Crystal	Case	Method	Principal ¹³C hyperfine coupling constant of smallest magnitude [MHz]	¹³C hyperfine tensor eigenvalue with the second-largest absolute value [MHz]	¹³C hyperfine tensor eigenvalue with the largest absolute value [MHz]	Core polarisation term of the ¹³C isotropic HFCC [MHz]
4H-carborundum	platinum in an interstitial position (Pt_i), 4H polytype, charge +1, spin 1/2, about C1 symmetry, nucleus: C with 4 Si at 1.85 to 1.91 Å, 2.68 Å from the atom with the most spin	DFT-HSE06	10.9	11.1	17.4	-1.61